With LDA, we obtain for a (001) surface slab of AlN (around 10 Å in thickness) a calculated E_gap of 3.36 eV. Calculations on the (11-20) surface of Sn2SbCl [R-3m] (6.7 Å film) with HSE06 yield a calculated E_gap of 0.00 eV. Calculations on a neutral Mg monovacancy (VMg) in alpha-MgH2 (supercell of 48 atoms) with r2SCAN yield a total spin magnetic moment of the cell of 2 μB and a max. atomic spin moment m_s of 0.184 μB. Calculations on the neutral C self-interstitial (C_i) in cubic NbC (supercell size: 32 atoms, chemical potential limit: Nb-rich) with PBE yield an E_form of 6.01 eV.